First-principles data

With r²SCAN, we obtain for CdMgTe2 (No. 160) an energy of formation of -0.81 eV per atom. Calculations on PtZr2Si2Ge (No. 31) with PET-OMat-S (machine-learned potential) yield an energy of formation of -0.78 eV per atom. Calculations on InTi2Hf3 (No. 65) with r²SCAN+SOC (remark: doubtful: it includes the strain energy of another functional's geometry) yield an energy of formation of -0.09 eV per atom. With PET-OMat-S (machine-learned potential), we obtain for WMoB (No. 127) an energy of formation of -0.29 eV per atom. With PBEsol, we obtain for V2TaHfGe2 (No. 63) an energy of formation of -0.55 eV per atom. With PBEsol, we obtain for W6CoNi3Al6 (P-6) an energy of formation of 0.04 eV per atom. With BEEF-vdW, we obtain for YAlCO (P63mc) (remark: doubtful: it includes the strain energy of another functional's geometry) an energy of formation of -1.72 eV per atom. With AM05, we obtain for NiMgO3 (No. 62) (remark: doubtful: it includes the strain energy of another functional's geometry) an energy of formation of -1.47 eV per atom. Calculations on Ga4InAgTe8 (No. 5) with r²SCAN yield an energy of formation of -0.40 eV per atom. With r²SCAN, we obtain for PtCaGe (No. 189) an energy of formation of -0.88 eV per atom. Calculations on BiCaS2Br (No. 12) with r²SCAN yield an energy of formation of -1.46 eV per atom. With r²SCAN, we obtain for ZnCd2MgS4 (No. 160) an energy of formation of -1.05 eV per atom. Calculations on CuPtCeLaMg4 (No. 38) with LDA yield an energy of formation of -0.35 eV per atom. Calculations on TiNi6Si3Ge (No. 38) with LAK (remark: doubtful: it includes the strain energy of another functional's geometry) yield an energy of formation of -0.41 eV per atom. With PBEsol, we obtain for Sr2GeO4 (P21/m) an energy of formation of -2.55 eV per atom. Calculations on SrAg3Ga2 (C2/m) with r²SCAN yield an energy of formation of -0.24 eV per atom. Calculations on In3GaAl2AsSb5 (P1) with MACE-MPA-0 (machine-learned potential) yield an energy of formation of -0.17 eV per atom. Calculations on Ni4Ru (No. 87) with r²SCAN yield an energy of formation of 0.11 eV per atom. With SCAN, we obtain for a 2D sheet of ZrHfSSe3 (No. 8) (1-layer) (remark: doubtful: it includes the strain energy of another functional's geometry) an energy of formation of -1.56 eV per atom. Calculations on Pd3Se (No. 82) with TM (remark: doubtful: it includes the strain energy of another functional's geometry) yield an energy of formation of -0.17 eV per atom. With r²SCAN-L, we obtain for LaAuGa2Al4 (P4/mmm) (remark: doubtful: it includes the strain energy of another functional's geometry) an energy of formation of -0.49 eV per atom. With HSE06, we obtain for Pd5MnMg4 (No. 123) (remark: not the ground state; doubtful: it includes the strain energy of another functional's geometry) an energy of formation of -0.82 eV per atom. Calculations on HfNb2TiO8 (Imm2) with r²SCAN+rVV10 yield an energy of formation of -3.15 eV per atom. Calculations on PdPt3Si8 (C2/m) with HSE06 yield an energy of formation of -0.44 eV per atom. With LDA, we obtain for Ta3KRb2O9 (No. 156) an energy of formation of -3.02 eV per atom. With HSE06, we obtain for CoAg2Cu (R3m) (remark: doubtful: it includes the strain energy of another functional's geometry) an energy of formation of 0.13 eV per atom. With PBEsol, we obtain for Co4ZrNbGe4 (Cmmm) an energy of formation of -0.41 eV per atom. With HSE06, we obtain for monoclinic strontium metaniobate an energy of formation of -3.03 eV per atom. With LDA, we obtain for AlSc3O6 (No. 36) (remark: doubtful: it includes the strain energy of another functional's geometry) an energy of formation of -3.74 eV per atom. With mBEEF, we obtain for In4NiCoSc6 (No. 139) (remark: doubtful: it includes the strain energy of another functional's geometry) an energy of formation of -0.54 eV per atom. With PBEsol, we obtain for MoTa3 (No. 51) an energy of formation of -0.10 eV per atom. Calculations on Nb3HfC2N2 (No. 8) with r²SCAN yield an energy of formation of -1.07 eV per atom.